r2SCAN+rVV10 with HSE06 band edges predicts that the rock-salt KF(100)/orthorhombic Sb₂S₃(100) interface, fit 2 has a VBM of KF relative to Sb₂S₃ of -2.85 eV and a CBM of KF relative to Sb₂S₃ of 3.76 eV.
r2SCAN+rVV10 with HSE06 band edges gives the rock-salt MgO(100)/rock-salt TmN(100) interface (remark: 4f levels left out) a VBM of MgO relative to TmN of -2.69 eV and a CBM of MgO relative to TmN of 3.06 eV.
r2SCAN+rVV10 with HSE06 band edges gives the orthorhombic perovskite NaMgF₃(101)/tetragonal SrMoO₄(001) interface, fit 2 a VBM of NaMgF₃ relative to SrMoO₄ of -1.38 eV and a CBM of NaMgF₃ relative to SrMoO₄ of 3.05 eV.
r2SCAN+rVV10 with HSE06 band edges gives the cubic SrSe(100)/tetragonal RbN₃(001) interface a VBM of SrSe relative to RbN₃ of 2.38 eV and a CBM of SrSe relative to RbN₃ of -0.242 eV.